Computed values

Calculations on Br6LiMnNa2 (P1) with HSE06 yield a sizes of the largest moments within atomic spheres (Mn) of 4.01 μB.

With r2SCAN, we obtain for SmCo4B (P6/mmm) a net moment without 4f moments of 4.4 μB per formula unit, a magnetisation without 4f moments of 0.68 T and a spin polarisation at Fermi level percent without 4f moments of -29.

With r2SCAN+rVV10 shifted to the HSE06 gap, we obtain for Br2F2Ta (Immm) a refractive index at 589 nm (along a) of 2.47, a refractive index at 589 nm (along b) of 1.83 and a refractive index at 589 nm (along c) of 2.06.

With r2SCAN, we obtain for CuHf3Pt2Zn3 (P-62m) an electrons per atom (filled shells, Zn 3d) of 9.9 and a band centre from the Fermi level (filled shells, Zn 3d) of -7.30 eV.